Within GGA-PBEsol, the L21 Ni2MnIn (1 1 0) surface (8.4 Å slab) is found to have an E_vac − E_F of 4.56 eV.
Within GGA-PBEsol, the (100) surface of BiMnO3 in Pnma (11.2 Å film) is found to have an E_vac − E_F of 4.51 eV.
Within GGA-PBEsol, the IrNi5 (10-10) surface in P-62m, #189 (15.0 Å slab) is found to have an E_vac − E_F of 4.78 eV.
Within r2SCAN+SOC, the Pd4Ag (10-11) surface in R-3m, #166 (7.1 Å slab) is found to have an E_vac − E_F of 4.85 eV.